Computed values

formula; symmetry; case; method; remark; result
Ti2Nb2C3; R-3m; -; PET-OMat-S (machine-learned potential); -; "elastic constant C44 57.35 GPa; Poisson's ratio (Hill average) 0.309; longitudinal speed of sound in a polycrystal 7.311 km/s; transverse speed of sound in a polycrystal 3.843 km/s; elastic Debye temperature 555.9 K"
C2I4O2Pt2; C2/c; under 6 GPa pressure; rVV10; -; volume 22.6 Å³ per atom
B19 TiPd; -; -; rSCAN; -; "density of states within about 0.2 eV of the Fermi level 1.043 states/eV per atom; mean Fermi velocity 3.234 10⁵ m/s"
CdSiN2; I-42d; -2.4% isotropic strain within the (001) plane; r2SCAN; -; computed smallest direct gap 2.869 eV
Ge2H12B2N2; P2_1/c; under 4 GPa pressure; r²SCAN+rVV10; -; volume 7.8 Å³ per atom
Fe2CoNi; P4/mmm; constrained to the Fe2NiPt lattice; PBEsol; -; bulk modulus 113 GPa
Sr2ZnPBi; Cmc2_1; under 8 GPa pressure; PBEsol; -; computed band gap 0.00 eV
NbSI2; C2; -; TASK; doubtful; hole mass (harmonic mean over directions) 3.306 m_e
CdZnSSe; P2/m; -; PET-OMat-S (machine-learned potential); -; volume 20.3 Å³ per atom
Pd2InTe; P-6m2; -; PBEsol; without LO-TO splitting; top optical phonon 199 cm⁻¹
TiMoCo; P3m1; -; r2SCAN; -; "density of states within about 0.2 eV of the Fermi level 1.181 states/eV per atom; mean Fermi velocity 2.474 10⁵ m/s; spin polarisation near the Fermi level 1.27 %; largest spin moment on one atom 1.532 μB"
Ni2CoAl4; R-3m; -; r2SCAN; -; density of states within about 0.2 eV of the Fermi level 0.731 states/eV per atom